compound, system, theory, remark, result
"N-site-doped GaN (P63mc, [Si]/([Si]+[N]) = 2.78%, N_Si = 1.2×10²¹ cm⁻³)", "neutral dopants on a regular lattice, r2SCAN cell of the dopant-free crystal, SOC off", r²SCAN, not checked against measurements; the valence band edge is ill-defined, computed mean energy of the second-lowest majority-spin impurity band in the gap (above the valence band edge) 0.72 eV; computed bottom of the second-lowest majority-spin impurity band in the gap (above the valence band edge) 0.62 eV; computed top of the second-lowest majority-spin impurity band in the gap (above the valence band edge) 0.960 eV; filling of the second-lowest majority-spin impurity band in the gap 100 %; share on Si of the second-lowest majority-spin impurity band in the gap 21 %; share on Si's neighbors of the second-lowest majority-spin impurity band in the gap 25 %
3C-SiC (F-43m) with In on 3.7% of the C sites (1.8×10²¹ cm⁻³), "periodic array of neutral dopants, at the undoped r2SCAN lattice, no spin-orbit coupling", TASK on r2SCAN geometries, not checked against measurements, computed mean energy of the second-lowest majority-spin impurity band in the gap (above the valence band edge) 2.02 eV; computed bottom of the second-lowest majority-spin impurity band in the gap (above the valence band edge) 1.63 eV; computed top of the second-lowest majority-spin impurity band in the gap (above the valence band edge) 2.41 eV; filling of the second-lowest majority-spin impurity band in the gap 91 %; share on In of the second-lowest majority-spin impurity band in the gap 31 %; share on In's neighbors of the second-lowest majority-spin impurity band in the gap 25 %
3C polytype of SiC (F-43m) in which aluminum substitutes for 1.56% of the carbon atoms (7.6×10²⁰ dopants per cm³), "neutral dopants on a regular lattice, r2SCAN cell of the dopant-free crystal, SOC off", TASK on r2SCAN geometries, not checked against measurements, computed mean energy of the second-lowest majority-spin impurity band in the gap (above the valence band edge) 1.23 eV; computed bottom of the second-lowest majority-spin impurity band in the gap (above the valence band edge) 1.10 eV; computed top of the second-lowest majority-spin impurity band in the gap (above the valence band edge) 1.37 eV; filling of the second-lowest majority-spin impurity band in the gap 100 %; share on Al of the second-lowest majority-spin impurity band in the gap 19 %; share on Al's neighbors of the second-lowest majority-spin impurity band in the gap 28 %
"hexagonal SiC (4H, P6₃mc) with 1.3×10²¹ Ga atoms/cm³ occupying 2.78% of the C positions", "charge-neutral periodic doping, hexagonal site bonded to 4 silicon atoms, cell fixed to the undoped r2SCAN lattice, dopant site symmetry 3m, no spin-orbit interaction", LAK on r2SCAN geometries, "not checked against measurements; another form is close in energy, and other methods may prefer it; the valence band edge is ill-defined", computed mean energy of the second-lowest majority-spin impurity band in the gap (above the valence band edge) 0.77 eV; computed bottom of the second-lowest majority-spin impurity band in the gap (above the valence band edge) 0.65 eV; computed top of the second-lowest majority-spin impurity band in the gap (above the valence band edge) 1.29 eV; filling of the second-lowest majority-spin impurity band in the gap 100 %; share on Ga of the second-lowest majority-spin impurity band in the gap 30 %; share on Ga's neighbors of the second-lowest majority-spin impurity band in the gap 25 %
"hexagonal SiC (4H, P6₃mc) with 1.3×10²¹ Al atoms/cm³ occupying 2.78% of the C positions", "neutral impurity under periodic boundary conditions, cubic-like (k) site surrounded by 4 Si, site-symmetry group 3m, cell held at the undoped r2SCAN lattice, without spin-orbit coupling", HSE06 on r2SCAN geometries, "not checked against measurements; another form is close in energy, and other methods may prefer it", computed mean energy of the second-lowest majority-spin impurity band in the gap (above the valence band edge) 1.32 eV; computed bottom of the second-lowest majority-spin impurity band in the gap (above the valence band edge) 1.06 eV; computed top of the second-lowest majority-spin impurity band in the gap (above the valence band edge) 1.56 eV; filling of the second-lowest majority-spin impurity band in the gap 100 %; share on Al of the second-lowest majority-spin impurity band in the gap 20 %; share on Al's neighbors of the second-lowest majority-spin impurity band in the gap 30 %
"Ce-doped β-Ga2O3 (C2/m, 4.17% of Ga sites substituted, 1.6×10²¹ cm⁻³)", "neutral dopants periodically arranged on Cs sites with 6-fold oxygen coordination, undoped lattice constants from r2SCAN, SOC omitted", HSE06 on r2SCAN geometries, not checked against measurements, computed mean energy of the second-lowest majority-spin impurity band in the gap (above the valence band edge) 3.74 eV; computed bottom of the second-lowest majority-spin impurity band in the gap (above the valence band edge) 3.73 eV; computed top of the second-lowest majority-spin impurity band in the gap (above the valence band edge) 3.74 eV; filling of the second-lowest majority-spin impurity band in the gap 100 %; share on Ce of the second-lowest majority-spin impurity band in the gap 99 %; share on Ce's neighbors of the second-lowest majority-spin impurity band in the gap 0.0 %
"cubic SiC (3C, F-43m) with 3.12% of the carbon atoms replaced by gallium (1.5×10²¹ cm⁻³)", "neutral dopants on a regular lattice, r2SCAN cell of the dopant-free crystal, SOC off", TASK on r2SCAN geometries, not checked against measurements; the valence band edge is ill-defined, computed mean energy of the second-lowest majority-spin impurity band in the gap (above the valence band edge) 0.94 eV; computed bottom of the second-lowest majority-spin impurity band in the gap (above the valence band edge) 0.80 eV; computed top of the second-lowest majority-spin impurity band in the gap (above the valence band edge) 1.12 eV; filling of the second-lowest majority-spin impurity band in the gap 100 %; share on Ga of the second-lowest majority-spin impurity band in the gap 29 %; share on Ga's neighbors of the second-lowest majority-spin impurity band in the gap 23 %
"W-doped β-Ga2O3 (C2/m, 4.17% of Ga sites substituted, 1.6×10²¹ cm⁻³)", "neutral dopants periodically arranged on Cs sites with 6-fold oxygen coordination, undoped lattice constants from r2SCAN, SOC omitted", TASK on r2SCAN geometries, not checked against measurements, computed mean energy of the second-lowest majority-spin impurity band in the gap (above the valence band edge) 3.91 eV; computed bottom of the second-lowest majority-spin impurity band in the gap (above the valence band edge) 3.85 eV; computed top of the second-lowest majority-spin impurity band in the gap (above the valence band edge) 3.95 eV; filling of the second-lowest majority-spin impurity band in the gap 100 %; share on W of the second-lowest majority-spin impurity band in the gap 78 %; share on W's neighbors of the second-lowest majority-spin impurity band in the gap 14 %
3C polytype of SiC (F-43m) in which gallium substitutes for 1.56% of the carbon atoms (7.6×10²⁰ dopants per cm³), "neutral dopants on a regular lattice, r2SCAN cell of the dopant-free crystal, SOC off", TASK on r2SCAN geometries, not checked against measurements, computed mean energy of the second-lowest majority-spin impurity band in the gap (above the valence band edge) 1.06 eV; computed bottom of the second-lowest majority-spin impurity band in the gap (above the valence band edge) 0.90 eV; computed top of the second-lowest majority-spin impurity band in the gap (above the valence band edge) 1.22 eV; filling of the second-lowest majority-spin impurity band in the gap 100 %; share on Ga of the second-lowest majority-spin impurity band in the gap 29 %; share on Ga's neighbors of the second-lowest majority-spin impurity band in the gap 23 %
"hexagonal SiC (4H, P6₃mc) with 3.0×10²¹ Sb atoms/cm³ occupying 6.25% of the C positions", "charge-neutral periodic doping, hexagonal site bonded to 4 silicon atoms, cell fixed to the undoped r2SCAN lattice, dopant site symmetry 3m, no spin-orbit interaction", LAK on r2SCAN geometries, "not checked against measurements; another form is close in energy, and other methods may prefer it; the valence band edge is ill-defined", computed mean energy of the second-lowest majority-spin impurity band in the gap (above the valence band edge) 1.02 eV; computed bottom of the second-lowest majority-spin impurity band in the gap (above the valence band edge) 0.060 eV; computed top of the second-lowest majority-spin impurity band in the gap (above the valence band edge) 1.87 eV; filling of the second-lowest majority-spin impurity band in the gap 100 %; share on Sb of the second-lowest majority-spin impurity band in the gap 43 %; share on Sb's neighbors of the second-lowest majority-spin impurity band in the gap 20 %
4H-SiC (P63mc) with In on 6.25% of the C sites (3.0×10²¹ cm⁻³), "periodic array of neutral dopants, site beside 4 Si (hexagonal), at the undoped r2SCAN lattice, site symmetry 3m, no spin-orbit coupling", HSE06 on r2SCAN geometries, "not checked against measurements; another form is close in energy, and other methods may prefer it", computed mean energy of the second-lowest majority-spin impurity band in the gap (above the valence band edge) 1.84 eV; computed bottom of the second-lowest majority-spin impurity band in the gap (above the valence band edge) 1.39 eV; computed top of the second-lowest majority-spin impurity band in the gap (above the valence band edge) 2.14 eV; filling of the second-lowest majority-spin impurity band in the gap 100 %; share on In of the second-lowest majority-spin impurity band in the gap 33 %; share on In's neighbors of the second-lowest majority-spin impurity band in the gap 25 %
GaN (P63mc) with Ge on 6.25% of the N sites (2.7×10²¹ cm⁻³), "periodic array of neutral dopants, at the undoped r2SCAN lattice, no spin-orbit coupling", LAK on r2SCAN geometries, not checked against measurements; the valence band edge is ill-defined, computed mean energy of the second-lowest majority-spin impurity band in the gap (above the valence band edge) 0.91 eV; computed bottom of the second-lowest majority-spin impurity band in the gap (above the valence band edge) 0.62 eV; computed top of the second-lowest majority-spin impurity band in the gap (above the valence band edge) 1.93 eV; filling of the second-lowest majority-spin impurity band in the gap 97 %; share on Ge of the second-lowest majority-spin impurity band in the gap 31 %; share on Ge's neighbors of the second-lowest majority-spin impurity band in the gap 26 %